Simulation summary

Compound & Symmetry & System & Method & Remark & Result \\
\hline
reaction Ru(cymene)(chd)* → Ru(cyclo[CH2CHCHCHCHCH])(cymene)* + H* on Ru(0001) & - & chd: 1,3-cyclohexadiene, cymene: p-cymene & harmonic transition-state theory on rev-vdW-DF2 & this method missed its lab check on barriers; an adsorbate's ring lies on the surface, and has nearly left its metal & log10 of the backward rate constant in s⁻¹ (300 °C, per site at unit coverages) -16.7 \\
bare Ag(111) & - & ordered monolayer of the thiol C7H8S (R-SH → RS* + ½ H2, R = benzyl), 3.47 molecules per nm², 1 per cell & rev-vdW-DF2 & without the metal adatoms that real thiolates bind & mean number of bonds to the surface 3 per molecule; mean bond length from the molecule's S to the surface's Ag 2.57 Å \\
single Pd atom adsorbed at an A-type, square-microfaceted step of Zn(0001) & - & - & RPBE & the same calculation in r2SCAN+rVV10 missed its lab check on barriers; the adatom is metastable, as it's lower once it enters or rearranges the surface & hopping barrier along the step's foot 0.173 eV \\
gaseous W(PH3) & - & name: (phosphine)tungsten & binary-encounter-Bethe (BEB) theory on G0W0 levels//ωB97X-D3(BJ) & not checked against measurements; a ground state's spin is unsure & total electron-impact ionization cross section at 50 eV 14.4 Å²; total electron-impact ionization cross section at 70 eV 14.0 Å²; total electron-impact ionization cross section at 100 eV 12.7 Å²; total electron-impact ionization cross section at 200 eV 9.30 Å²; total electron-impact ionization cross section at 500 eV 5.16 Å²; total electron-impact ionization cross section at 1000 eV 3.06 Å² \\
gaseous GaCl(OH2) & - & name: aquachlorogallium & binary-encounter-Bethe (BEB) theory on G0W0 levels//ωB97X-D3(BJ) & not checked against measurements & electron energy at the peak of the ionization cross section 72 eV \\
single Cu adatom on monolayer h-BN under 1.5% of biaxial tension & - & - & r²SCAN+rVV10 & - & distance to the nearest N atom (at its lowest site) 2.09 Å; height above the clean surface's outermost atom (at its lowest site) 2.13 Å; Bader charge (at its lowest site) 0.01 e; magnitude of its Hirshfeld spin moment (at its lowest site) 0.82 μB \\
aminated monoclinic HfO2(001), with 3.8 bridging NH2 and 3.8 bridging OH per nm², then modified (added HCl: 0.9 per nm²) & - & recoil ejection of Cl from the surface, kick along the outward normal to the Cl atom, which has 1 Cl-Hf bond to the surface and lies 0.25 Å below the highest atom, 1.06 nm² cell at 0 K, one trajectory after a recoil of 6.103 eV & r²SCAN molecular dynamics & - & rise of the Cl (at 8.8 fs) 0.50 Å; rise of the Cl (at 19.3 fs) 1.07 Å; rise of the Cl (at 28.3 fs) 1.52 Å; rise of the Cl (at 38.8 fs) 2.02 Å; rise of the Cl (at 50.8 fs) 2.56 Å \\
Mg at the coincidence interface of Mo(110) with N-terminated wurtzite AlN(000-1) & - & most stable site, one solute atom per 0.84 nm², matched at 6:5 surface cells, rotated by 19.5°, AlN strained by 1.4% and -0.6% & r²SCAN & an idealized interface, with no sites tried inside the AlN & shortest Mg-N distance from the solute 2.29 Å; shortest Mg-Al distance from the solute 2.69 Å; shortest Mg-Mo distance from the solute 2.81 Å; Bader charge of the Mg solute 1.61 e; Voronoi volume of the Mg solute 15.3 Å³ \\
Al3Ti & I4/mmm, #139 & D0₂₂, (001)[110] shear, other stress components relaxed & r²SCAN & past the first instability in r2SCAN & lowest phonon frequency (over a small supercell's wavevectors without the translations, negative if imaginary, at 21% shear strain) -0.89 THz \\
clean Cu(111) & - & Co atom (bonded to 5 C, and to Cu of the surface; one of 2 alike) of intact adsorbed Co2(CO)8, adsorbate coverage of 1.14 per nm² & RPBE ΔSCF on r²SCAN+rVV10 geometries & not checked against measurements; at best metastable, as a reacted form is lower; less sure for a transition metal in a compound & core-level Co 2p3/2 binding-energy shift (relative to Co bonded to 5 C and Co in gaseous Co2(CO)8, after adding the adsorbate-free surface's work function) -2.91 eV \\
surface-fluorinated monoclinic ZrO2(-111) (F coverage: 18.0 atoms/nm²) & - & ligand transfer F* + SiBr4 → Br* + SiFBr3, which hands Br to a top Zr atom (originally bonded to 5 F and 3 O), surface area of 1.33 nm² per cell & HSE06-D3(BJ)//r²SCAN+rVV10 & not checked against measurements; the product has a lower form; the starting site has a lower form; the surface is metastable, as it has a lower form & reaction energy (from the separated reactants to the separated products) 0.60 eV; desorption energy of the gaseous product 0.95 eV \\
gas-phase dissociative ionization e⁻ + Zr(NHtBu)(OMe)3 → Zr(OMe)3⁺ + NHtBu + 2 e⁻ & - & - & PBE0-D3(BJ)//ωB97X-D3(BJ) & not checked against measurements & thermochemical threshold energy at 0 K 9.74 eV \\
single nickel atom on the (110) face of rhodium & - & - & transition-state theory on r²SCAN+rVV10 with PBEsol's prefactor & this method missed its lab check on barriers; the slab's magnetism may be an artefact; the prefactor is assumed, and may be tenfold off & rate per path of exchange with a surface atom (25 °C) 4.1 s⁻¹; rate per path of exchange with a surface atom (100 °C) 910 s⁻¹; rate per path of exchange with a surface atom (250 °C) 440000 s⁻¹; rate per path of exchange with a surface atom (400 °C) 1.3e+07 s⁻¹ \\
polar orthorhombic (Pca21) ZrO2 with Tm on 6.25% of the cation sites and compensating vacancies on 1.56% of the O sites & - & stress-free, one quasi-random Zr30Tm2O63 cell, uniform polarization reversal with the polar and spacer layers swapping roles & r²SCAN & the same calculation in r2SCAN+rVV10 missed its lab check; real films switch at far lower fields & intrinsic coercive field from the path's steepest slope (forward) 7.0 MV/cm; intrinsic coercive field from the path's steepest slope (backward) 6.3 MV/cm \\
HfO4Zr & Pc, #7 & complex formed by a silicon dopant on a hafnium site and a tungsten dopant on a hafnium site, polar orthorhombic phase, Hf and Zr in alternate (001) planes, charge 0, spin 1, about C1 symmetry, nucleus: W with 7 O at 1.97 to 2.37 Å, part of the defect and with the most spin & r²SCAN on HSE06 geometries & transition-metal guests' couplings missed their lab check; the orbital term is left out, and may be large; the isotropic part lacks core polarization; in a test radical the isotropic part was over 25% off the all-electron value & axial ¹⁸³W hyperfine coupling b (A∥ = a + 2b) 9.05 MHz \\
gaseous SiHCl & - & name: chlorosilylene & binary-encounter-Bethe (BEB) theory on G0W0 levels//ωB97X-D3(BJ) & not checked against measurements & electron-impact ionization rate coefficient (Maxwellian electrons, kT = 2 eV) 2.9e-16 m³/s; electron-impact ionization rate coefficient (Maxwellian electrons, kT = 3 eV) 2.2e-15 m³/s; electron-impact ionization rate coefficient (Maxwellian electrons, kT = 5 eV) 1.3e-14 m³/s; electron-impact ionization rate coefficient (Maxwellian electrons, kT = 10 eV) 6.2e-14 m³/s \\
surface step WCl5* + Si* → WCl4* + SiCl* on the Si-terminated tetragonal WSi2(112) surface carrying 14.5 preadsorbed Si per nm² & - & in-plane cell area 1.24 nm² & RPBE//rev-vdW-DF2 & the barrier may be too high, as the path starts above the reactants' lowest state; the surface itself rearranges; the search may have missed a lower arrangement of the layer; the path may rise further; only an estimate, as no saddle converged; further bonds break past the saddle & activation barrier from the separately adsorbed reactants 1.86 eV \\
monoclinic Ga2O3 & - & rhodium dopant on a gallium site, charge +2, spin 1, on the Ga site with 6 O at a mean 2.00 Å, about Cs symmetry, nucleus: Ga with 6 O at 1.91 to 2.10 Å, 3.12 Å from the atom with the most spin, mean of 2 alike & PBEsol on HSE06 geometries & the isotropic part lacks core polarization & isotropic ⁶⁹Ga hyperfine coupling a -12.6 MHz; axial ⁶⁹Ga hyperfine coupling b (A∥ = a + 2b) 0.29 MHz \\
Ga-Zn-O in the amorphous phase (Ga:Zn at. ratio 2:1) & - & O atom (bonded to 1 Ga and 3 Zn; 2.85 Å from the defect) at an O vacancy holding two H (charge +2; as one H on metal and a hydroxyl; the missing O was bonded to 2 Ga and 2 Zn; nearest metals Ga at 1.9 Å, Zn at 1.9 Å, Ga at 2.4 Å, Zn at 2.5 Å and Zn at 3.3 Å) & r²SCAN & such values missed their lab check; a learned potential made the glass & quadrupole coupling C_Q of ¹⁷O 1.68 MHz; field-gradient asymmetry η 0.31 \\
CoCl on CoSi2(111) with Si termination and an Co precoverage of 5.4 per nm² & - & in-plane cell area 1.12 nm² & r²SCAN+rVV10//rev-vdW-DF2 & the same calculation in rev-vdW-DF2 missed its lab check on clean surfaces & formation energy (against Co(s), HCl(g) and H2(g)) -1.30 eV; change in adsorption energy from the clean surface (positive if weaker) -0.24 eV \\
reaction Ir(C2H4)2(Cp)* → Ir(C2H4)(Cp)* + C2H4* on Ir(211) precovered with 7.7 CO per nm² & - & in-plane cell area 1.82 nm² & rev-vdW-DF2 & this method missed its lab check on clean surfaces' barriers; any barrier to entering the layer is left out & energy of the transition state relative to the gas-phase reactant -1.66 eV \\
H2O2/Pt(111), clean surface & - & coverage 0.94 × 10¹⁴ cm⁻², molecular state & r²SCAN+rVV10 & at best metastable, as a reacted form is lower in r2SCAN+rVV10 & deformation energy of the surface 0.02 eV; deformation energy of the adsorbate 0.02 eV; interaction energy of the deformed adsorbate and surface -0.67 eV; nonlocal dispersion term of the adsorption energy -0.21 eV; zero-point energy change on adsorption 0.02 eV; highest harmonic wavenumber of the adsorbate 3621 cm-1 \\
bare Mo(110) & - & band of the antisymmetric C-H stretch of CH3 bonded to C (4 modes per cell) at the reacting site after the step AlMe2(OiPr) → AlMe(OiPr)* + Me*, 1.1 nm² cell & rev-vdW-DF2 & not checked against measurements; the product may have lower forms & infrared intensity (per cell, field normal to the surface) 11 km/mol \\
3C-CSi & - & platinum interstitial, charge state +2, free-carrier scattering neglected, defect concentration 1 × 10²⁰ cm⁻³ & PBEsol (partly with r²SCAN force constants) + T-matrix and Boltzmann transport & the same calculation in r2SCAN missed its lab check on dopants that give free carriers; the defect's scattering is probably a little low; from a small supercell, whose images affect the defect strongly & mean phonon-defect scattering rate (2 THz) 15 ns⁻¹; mean phonon-defect scattering rate (3 THz) 670 ns⁻¹; mean phonon-defect scattering rate (4 THz) 130 ns⁻¹; mean phonon-defect scattering rate (6 THz) 82 ns⁻¹; mean phonon-defect scattering rate (8 THz) 170 ns⁻¹; mean phonon-defect scattering rate (12 THz) 160 ns⁻¹ \\